Computed values

Sb₂Te in No. 11 (element: Sb) was studied in r2SCAN, where its Vzz(Sb) equals -16.53 10²¹ V/m², its EFG asymmetry parameter η at Sb equals 0.20, its ¹²¹Sb QCC equals 217.1 MHz and its ¹²¹Sb NQR frequency ν2 (±3/2 ↔ ±5/2) equals 64.6 MHz.

Within r2SCAN+rVV10, CsDySb₂Te₅ in No. 62 (element: Sb) is found to have a Vzz(Sb) of -5.74 10²¹ V/m², an EFG asymmetry parameter η at Sb of 0.51, a ¹²¹Sb QCC of 75.4 MHz and a ¹²¹Sb NQR frequency ν2 (±3/2 ↔ ±5/2) of 21.6 MHz.

La3YSb4Te4 in Cm was studied in r2SCAN+rVV10, where its Vzz(Sb) equals -46.02 10²¹ V/m², its EFG asymmetry parameter η at Sb equals 0.03 and its ¹²¹Sb NQR frequency ν2 (±3/2 ↔ ±5/2) equals 181.2 MHz.